When PdNiGe₂ [Pmn2₁, orthorhombic] is calculated with PBEsol, the DOS within ~0.2 eV of EF is 0.331 states/eV per atom, the GH is 53.86 GPa and the Young's modulus (Voigt–Reuss–Hill average) is 143.7 GPa.
When a sheet of TaMoSe4 [C2/m] (3 layers) is calculated with LDA, the DOS within ~0.2 eV of EF is 0.590 states/eV per atom.
We ran PBEsol on the (11-20) surface of SnSeTe [P3m1] (8.3 Å film) and found that its DOS within ~0.2 eV of EF is 0.455 states/eV per atom.
When the (100) surface of CuMnAs [P4/nmm] (5.3 Å film) is calculated with PBE (remark: not the ground state), the DOS within ~0.2 eV of EF is 0.657 states/eV per atom, the spin polarization around the Fermi energy is -17.19 % and the largest local magnetic moment (spin contribution) is 3.344 Bohr magnetons.
We ran LDA on a (100) slab of SnSi₂CGe₂ [Imm2, orthorhombic] (7.5 Å film) (remark: doubtful) and found that its DOS within ~0.2 eV of EF is 0.219 states/eV per atom.
When the (11-20) surface of WMoB4 [R3m] (9.0 Å film) is calculated with PBEsol, the DOS within ~0.2 eV of EF is 0.410 states/eV per atom.
When AuAgAl [R3m] is calculated with LDA, the DOS within ~0.2 eV of EF is 0.254 states/eV per atom and the Fermi velocity averaged over the Fermi surface is 10.47 10⁵ m/s.
When a (001) slab of Cr₃Se₄ [C2/m, monoclinic] (11.2 Å film) is calculated with LDA, the DOS within ~0.2 eV of EF is 0.492 states/eV per atom, the spin polarization around the Fermi energy is 39.52 % and the largest local magnetic moment (spin contribution) is 3.504 Bohr magnetons.
When the (0001) surface of hcp Mn [P63/mmc] (8.0 Å film) is calculated with PBE (remark: doubtful), the DOS within ~0.2 eV of EF is 1.059 states/eV per atom.
We ran PBEsol on the (100) surface of TiTaSi2 [Immm] (7.1 Å film) (remark: doubtful) and found that its DOS within ~0.2 eV of EF is 0.683 states/eV per atom.
When FeCoSeTe [Pmm2, orthorhombic] is calculated with LDA, the DOS within ~0.2 eV of EF is 0.565 states/eV per atom and the Fermi velocity averaged over the Fermi surface is 3.148 10⁵ m/s.
When a (100) slab of RhCuAl₄ [I422, tetragonal] (5.9 Å film) is calculated with PBE (remark: doubtful), the DOS within ~0.2 eV of EF is 0.435 states/eV per atom.